Calculated properties

| crystal | space group | case | theory | remark | result |
|---|---|---|---|---|---|
| monoclinic ZrO2 | P21/c | C on O's site, on the O site with 3 Zr neighbours at a mean 2.09 Å, net spin 2 μB at charge +2 and 1 μB at charge +1, in a metastable form at charge +1 | DD-r²SCAN | one charge is never the lowest (negative U); the spin is unsure; the host also self-traps holes; such values missed their lab check | vertical PL energy, valence band hole captured by the defect at q = +1 2.34 eV; vertical valence-band-to-defect transition energy, initial charge +2 4.49 eV |
| HfZrO$_4$ (hafnium zirconium oxide) | Pc | pair made of a tungsten-for-hafnium substitution and interstitial hydrogen, total magnetization (μB): 1 for q = 0, 2 for q = -1, metastable minimum for q = 0 | DFT-r2SCAN | such energies were too low in their lab check | vertical emission energy for radiative capture of an electron by the defect in charge state 0 0.25 eV; E$_{abs}$ for electron photoemission to the conduction band from q = -1 (vertical) 2.25 eV |
| bixbyite In$_2$O$_3$ | - | pair made of a titanium-for-indium substitution and an indium vacancy, 6-fold O-coordinated In site (mean distance 2.18 Å) and 6-fold O-coordinated In site (mean distance 2.19 Å), total magnetic moment 2 μB for q = +2 and 1 μB for q = +1 | DFT-r2SCAN | the same atoms are lower as another defect; one charge would lose its carrier to a band; such energies were too low in their lab check | vertical emission energy for radiative capture of an electron by the defect in charge state +2 1.07 eV |
| monoclinic HfO2 | P21/c | interstitial H next to interstitial O, net spin 1 μB at charge -2 and 0 μB at charge -3, in a metastable form at charge -3 | DFT-HSE06 | one charge is never the lowest (negative U); the pair isn't bound at some charges; the host also self-traps holes; such energies were too low in their lab check | vertical PL energy, valence band hole captured by the defect at q = -3 0.94 eV |
| periclase (MgO) | - | cobalt-for-magnesium substitution, total magnetization (μB): 2 for q = +1, 3 for q = 0, metastable minimum for q = +1 | DFT-HSE06 | a lower electronic state was found; such energies were too low in their lab check | vertical emission energy for radiative capture of an electron by the defect in charge state +1 3.55 eV; E$_{abs}$ for electron photoemission to the conduction band from q = 0 (vertical) 6.47 eV; vertical PL energy, valence band hole captured by the defect at q = 0 0.07 eV; vertical valence-band-to-defect transition energy, initial charge +1 2.99 eV |
| zinc-blende SiGe | - | zinc-for-silicon substitution, chemically ordered alloy, total spin moment of 2 μ_B in the 0 charge state and 1 μ_B in the -1 charge state | HISS | the spin is unsure; such values missed their lab check | vertical emission energy for radiative capture of an electron by the defect in charge state 0 1.06 eV; E$_{abs}$ for electron photoemission to the conduction band from q = -1 (vertical) 1.22 eV; vertical PL energy, valence band hole captured by the defect at q = -1 0.13 eV; vertical valence-band-to-defect transition energy, initial charge 0 0.29 eV |
| Si-I | - | pair made of tellurium on a lattice site and interstitial oxygen, net magnetization 1 μB (q = +1), 0 μB (q = 0) | HISS | depends on the cell's size; such values missed their lab check | vertical emission energy for radiative capture of an electron by the defect in charge state +1 0.08 eV; E$_{abs}$ for electron photoemission to the conduction band from q = 0 (vertical) 0.10 eV; vertical PL energy, valence band hole captured by the defect at q = 0 1.32 eV; vertical valence-band-to-defect transition energy, initial charge +1 1.34 eV |
| β-Ga2O3 | C2/m | vacancy of Ga next to interstitial H, on the Ga site with 4 O neighbours at a mean 1.84 Å, net spin 2 μB at charge +2 and 1 μB at charge +1 | DD-r²SCAN | the same atoms are lower as another defect; such values missed their lab check | vertical emission energy for radiative capture of an electron by the defect in charge state +2 1.00 eV; E$_{abs}$ for electron photoemission to the conduction band from q = +1 (vertical) 5.34 eV |
| beta-Si$_3$N$_4$ | - | pair made of a carbon-for-silicon substitution and a nitrogen vacancy, at the N site with 3 Si neighbors (average distance 1.74 Å), spin moment 1 μB in the -2 charge state and 0 μB in the -3 charge state, with the -2 charge state in a metastable structure | DFT-HSE06 | it has rearranged away from the named sites; the same atoms are lower as another defect; such energies were too low in their lab check | vertical emission energy for radiative capture of an electron by the defect in charge state -2 1.02 eV; E$_{abs}$ for electron photoemission to the conduction band from q = -3 (vertical) 3.30 eV; vertical PL energy, valence band hole captured by the defect at q = -3 2.47 eV; vertical valence-band-to-defect transition energy, initial charge -2 4.75 eV |
| 4H-SiC | P6$_3$mc | pair made of a sulfur-for-carbon substitution and interstitial nitrogen, at the h site of C, total magnetic moment 1 μ_B for q = 0 and 0 μ_B for q = -1, metastable configuration for q = 0 | DFT-r2SCAN | one charge is never the lowest (negative U); such energies were too low in their lab check | vertical emission energy for radiative capture of an electron by the defect in charge state 0 0.81 eV; E$_{abs}$ for electron photoemission to the conduction band from q = -1 (vertical) 1.88 eV; vertical PL energy, valence band hole captured by the defect at q = -1 0.73 eV; vertical valence-band-to-defect transition energy, initial charge 0 1.79 eV |
| A-La$_2$O$_3$ | - | vanadium-for-lanthanum substitution, net magnetization 1 μB (q = +1), 2 μB (q = 0) | DFT-HSE06 | such energies were too low in their lab check | vertical emission energy for radiative capture of an electron by the defect in charge state +1 0.79 eV; E$_{abs}$ for electron photoemission to the conduction band from q = 0 (vertical) 3.63 eV |
| α-Al$_2$O$_3$ | - | pair made of a carbon-for-oxygen substitution and interstitial hydrogen, net magnetization 0 μB (q = +1), 1 μB (q = 0) | DFT-HSE06 | a lower electronic state was found; such energies were too low in their lab check | vertical emission energy for radiative capture of an electron by the defect in charge state +1 0.73 eV; E$_{abs}$ for electron photoemission to the conduction band from q = 0 (vertical) 7.44 eV; vertical PL energy, valence band hole captured by the defect at q = 0 0.67 eV; vertical valence-band-to-defect transition energy, initial charge +1 7.39 eV |
| cubic BAs | F-43m | As on B's site, net spin 1 μB at charge +1 and 0 μB at charge 0 | DFT-HSE06 | such energies were too low in their lab check | vertical emission energy for radiative capture of an electron by the defect in charge state +1 0.48 eV; E$_{abs}$ for electron photoemission to the conduction band from q = 0 (vertical) 0.59 eV; vertical PL energy, valence band hole captured by the defect at q = 0 1.23 eV; vertical valence-band-to-defect transition energy, initial charge +1 1.35 eV |
| rhombohedral AlLaO$_3$ | - | iron-for-aluminum substitution, net magnetization 3 μB (q = +2), 2 μB (q = +1) | DD-r²SCAN | the spin is unsure; a lower electronic state was found; such values missed their lab check | vertical emission energy for radiative capture of an electron by the defect in charge state +2 4.19 eV; E$_{abs}$ for electron photoemission to the conduction band from q = +1 (vertical) 5.69 eV; vertical PL energy, valence band hole captured by the defect at q = +1 0.56 eV; vertical valence-band-to-defect transition energy, initial charge +2 2.05 eV |
| diamond (C) | - | cadmium on a lattice site, net magnetization 1 μB (q = -1), 0 μB (q = -2) | HISS | such values missed their lab check | vertical emission energy for radiative capture of an electron by the defect in charge state -1 2.07 eV; E$_{abs}$ for electron photoemission to the conduction band from q = -2 (vertical) 2.30 eV; vertical PL energy, valence band hole captured by the defect at q = -2 3.72 eV; vertical valence-band-to-defect transition energy, initial charge -1 3.95 eV |
| α-quartz SiO$_2$ | - | pair made of an aluminum-for-silicon substitution and a zirconium-for-silicon substitution, total magnetization (μB): 2 for q = +1, 1 for q = 0, metastable minimum for q = +1 | HISS | the same atoms are lower as another defect; such values missed their lab check | vertical emission energy for radiative capture of an electron by the defect in charge state +1 6.87 eV; vertical valence-band-to-defect transition energy, initial charge +1 2.10 eV |
| zinc-blende GaAs | F-43m | Sn on Ga's site next to a vacancy of As, net spin 0 μB at charge +2 and 1 μB at charge +1 | DFT-r2SCAN | one charge is never the lowest (negative U); such energies were too low in their lab check | vertical emission energy for radiative capture of an electron by the defect in charge state +2 0.06 eV; E$_{abs}$ for electron photoemission to the conduction band from q = +1 (vertical) 0.84 eV; vertical PL energy, valence band hole captured by the defect at q = +1 0.12 eV; vertical valence-band-to-defect transition energy, initial charge +2 0.90 eV |
| InGaZnO4 | P2/m | N on O's site next to Sn on Ga's site, with its cations ordered, on the O site with 2 Ga + 2 Zn neighbours at a mean 2.03 Å, net spin 1 μB at charge +3 and 0 μB at charge +2 | DFT-HSE06 | one charge is never the lowest (negative U); the pair isn't bound at some charges; such energies were too low in their lab check | vertical emission energy for radiative capture of an electron by the defect in charge state +3 1.01 eV; vertical valence-band-to-defect transition energy, initial charge +3 2.01 eV |
| rutile GeO2 | P42/mnm | Os on Ge's site, net spin 3 μB at charge +1 and 2 μB at charge 0 | DD-r²SCAN | the spin is unsure; such values missed their lab check | vertical emission energy for radiative capture of an electron by the defect in charge state +1 1.97 eV; E$_{abs}$ for electron photoemission to the conduction band from q = 0 (vertical) 3.48 eV; vertical PL energy, valence band hole captured by the defect at q = 0 1.52 eV; vertical valence-band-to-defect transition energy, initial charge +1 3.03 eV |
| rutile TiO$_2$ | P4$_2$/mnm | zinc-for-titanium substitution, net magnetization 1 μB (q = -1), 0 μB (q = -2) | DFT-HSE06 | one charge is never the lowest (negative U); depends on the cell's size; such energies were too low in their lab check | vertical emission energy for radiative capture of an electron by the defect in charge state -1 1.61 eV |